With r2SCAN on HSE06 geometries, we obtain for Hf on La's site next to Hf on La's site in hexagonal La2O3 (P-3m1) (charge -1, spin 1/2, about C1 symmetry) (remark: this charge is never the stable one; the cell is far too small for this state) a total hafnium spin population of 0.01 electrons, a total lanthanum spin population of 0.56 electrons and a total oxygen spin population of 0.43 electrons.
Calculations on a Lu–Ta defect pair (Lu<sub>Hf</sub>–Ta<sub>Hf</sub>) in monoclinic hafnia (charge -1, spin 1/2, about C1 symmetry) with PBEsol on HSE06 geometries yield a total hafnium spin population of 0.16 electrons, a total lutetium spin population of 0.00 electrons, a total oxygen spin population of 0.29 electrons and a total tantalum spin population of 0.55 electrons.
Calculations on N on O's site next to N on O's site in HfSiO4 (I41/amd) (charge -1, spin 1/2, about C1 symmetry) with PBEsol on HSE06 geometries (remark: this charge is never the stable one) yield a total hafnium spin population of 0.01 electrons, a total nitrogen spin population of 0.84 electrons, a total oxygen spin population of 0.13 electrons and a total silicon spin population of 0.02 electrons.